{"compound": "Ti3Zn4", "space_group": "P63/m", "method": "r2SCAN", "net magnetic moment μ [Bohr magnetons per atom]": 0.1}
{"compound": "Zn9Ni4Hf11", "space_group": "Cmmm, orthorhombic", "method": "r2SCAN", "net magnetic moment μ [Bohr magnetons per atom]": 0.0}
{"compound": "PaEuO4", "space_group": "R-3m, rhombohedral", "method": "r2SCAN", "net magnetic moment μ [Bohr magnetons per atom]": 1.0}
{"compound": "ZrYGe", "space_group": "I4/mmm, tetragonal", "method": "r2SCAN", "net magnetic moment μ [Bohr magnetons per atom]": 0.2}
{"compound": "Np3KO9", "space_group": "P1, triclinic", "method": "r2SCAN+U", "net magnetic moment μ [Bohr magnetons per atom]": 0.0}
{"compound": "Y3SbS", "space_group": "Pnma, orthorhombic", "method": "r2SCAN+rVV10", "net magnetic moment μ [Bohr magnetons per atom]": 0.1}
{"compound": "Al2IrMn", "space_group": "I4/mmm, tetragonal", "method": "r2SCAN", "net magnetic moment μ [Bohr magnetons per atom]": 0.0}
{"compound": "U3MnRb2O11", "space_group": "R-3c, rhombohedral", "method": "r2SCAN+U", "net magnetic moment μ [Bohr magnetons per atom]": 0.3}
{"compound": "VSrF4", "space_group": "C2/c, monoclinic", "method": "r2SCAN+U", "net magnetic moment μ [Bohr magnetons per atom]": 0.0}
{"compound": "Gd3Ag3GeSi2", "space_group": "P-62m", "method": "r2SCAN", "net magnetic moment μ [Bohr magnetons per atom]": 0.0}
{"compound": "PdMnTe4", "space_group": "C2/m, monoclinic", "method": "r2SCAN+rVV10", "net magnetic moment μ [Bohr magnetons per atom]": 0.0}
{"compound": "Nb2Eu2O7", "space_group": "C2/m, monoclinic", "method": "r2SCAN", "net magnetic moment μ [Bohr magnetons per atom]": 1.3}
{"compound": "IrCsO4", "space_group": "I4_1/a, tetragonal", "method": "r2SCAN", "net magnetic moment μ [Bohr magnetons per atom]": 0.0}
{"compound": "MnCe2O2S2", "space_group": "C2/m, monoclinic", "method": "r2SCAN", "net magnetic moment μ [Bohr magnetons per atom]": 0.0}
{"compound": "VK2Te3O12", "space_group": "R-3m, rhombohedral", "method": "r2SCAN", "net magnetic moment μ [Bohr magnetons per atom]": 0.0}
{"compound": "Y3Co3Ga8", "space_group": "Immm", "method": "r2SCAN", "net magnetic moment μ [Bohr magnetons per atom]": 0.0}
{"compound": "WNaKF6", "space_group": "P-31c, trigonal", "method": "r2SCAN+U", "net magnetic moment μ [Bohr magnetons per atom]": 0.2}
{"compound": "Pu2LiNaBr8", "space_group": "P2/m, monoclinic", "method": "r2SCAN+rVV10", "net magnetic moment μ [Bohr magnetons per atom]": 0.0}
{"compound": "Zr2TiV", "space_group": "Fm-3m", "method": "r2SCAN", "net magnetic moment μ [Bohr magnetons per atom]": 0.1}
{"compound": "MnFr2Cl6", "space_group": "Fm-3m, cubic", "method": "r2SCAN+U+rVV10", "net magnetic moment μ [Bohr magnetons per atom]": 0.0}
{"compound": "Co3Nb3N", "space_group": "Fd-3m, cubic", "method": "r2SCAN", "net magnetic moment μ [Bohr magnetons per atom]": 0.7}
{"compound": "Mn2YbGe2", "space_group": "I4/mmm, tetragonal", "method": "r2SCAN", "net magnetic moment μ [Bohr magnetons per atom]": 0.0}
{"compound": "Rb4Np3PuO12", "space_group": "Fmmm", "method": "r2SCAN", "net magnetic moment μ [Bohr magnetons per atom]": 0.0}
{"compound": "NiCuSe3", "space_group": "C2/m, monoclinic", "method": "r2SCAN", "net magnetic moment μ [Bohr magnetons per atom]": 0.0}
{"compound": "Np2Se", "space_group": "P-3m1", "method": "r2SCAN", "net magnetic moment μ [Bohr magnetons per atom]": 0.0}
{"compound": "Co2CuSnGe", "space_group": "Pmma", "method": "r2SCAN", "net magnetic moment μ [Bohr magnetons per atom]": 0.2}
{"compound": "NpKCsCl6", "space_group": "P-31c, trigonal", "method": "r2SCAN+U", "net magnetic moment μ [Bohr magnetons per atom]": 0.3}
{"compound": "VUI6", "space_group": "C2/m, monoclinic", "method": "r2SCAN+U+rVV10", "net magnetic moment μ [Bohr magnetons per atom]": 0.0}
{"compound": "mu-Fe7W6", "method": "r2SCAN", "net magnetic moment μ [Bohr magnetons per atom]": 0.0}
{"compound": "Ru3NiGd2", "space_group": "R-3m, rhombohedral", "method": "r2SCAN", "net magnetic moment μ [Bohr magnetons per atom]": 2.3}
{"compound": "IrNiCo2", "space_group": "P2/m, monoclinic", "method": "r2SCAN", "net magnetic moment μ [Bohr magnetons per atom]": 1.3}
{"compound": "PaInTl2Se4", "space_group": "P2/m, monoclinic", "method": "r2SCAN+rVV10", "net magnetic moment μ [Bohr magnetons per atom]": 0.0}